First-principles data

crystal, symmetry, case, functional, calculated smallest direct gap [eV]
Hf2ZrS4Se2, C2, "sheet, 1 layer", MGGAC, 2.192
Ge1 Sn1 Sr2 Zn2(11-20) surface, P-6m2, thickness t = 4.5 Å, HSE12, 0.877